Computed values

La2Ni3ZnSi4 (P-4m2), spin-orbit: if heavy by r²SCAN with the coupling to phonons => Sommerfeld coefficient γ (r2SCAN, SOC-corrected where applicable) 14.92 mJ/(mol K²)
BaPd2In3 (P6/mmm), spin-orbit: if heavy by r²SCAN with the coupling to phonons => Sommerfeld coefficient γ (r2SCAN, SOC-corrected where applicable) 14.77 mJ/(mol K²)
Li6BaPt6 (Immm) by Eliashberg theory (on r²SCAN's linear response, with PBEsol's spin-orbit correction) => Sommerfeld coefficient γ (r2SCAN, SOC-corrected where applicable) 11.32 mJ/(mol K²), superconducting transition temperature from anisotropic Eliashberg theory in r2SCAN, including any correction for spin-orbit coupling 0.0 K, electron-phonon coupling strength from r²SCAN with any correction for spin-orbit interaction 0.28, r2SCAN-based isotropic Migdal–Eliashberg critical temperature corrected for spin-orbit interaction where applicable 0.0 K, product λ⟨ω²⟩ of EPC constant and mean square phonon frequency 84 meV², Allen-Dynes logarithmic average frequency ω_ln (r2SCAN, any SOC correction included) 12.1 meV
Sc2SiSe (Cmcm) by r²SCAN with the coupling to phonons => Sommerfeld coefficient γ (r2SCAN, SOC-corrected where applicable) 5.28 mJ/(mol K²)